With LAK on r²SCAN geometries, we obtain for a Zn atom (bonded to 3 O and 1 H; to 4 O without the defect; 1.77 Å from the defect) at an O vacancy holding one H (charge +1; as H on metal; the missing O was bonded to 2 In, 1 Ga and 1 Zn; nearest metals Ga at 1.7 Å, Zn at 2.0 Å, In at 2.6 Å, In at 2.9 Å and Ga at 3.2 Å) in InGaZnO4 in a low-density amorphous state at 5.53 g/cm³ (remark: such values missed their lab check; a learned potential made the glass) a ⁶⁷Zn C_Q of -24.6 MHz.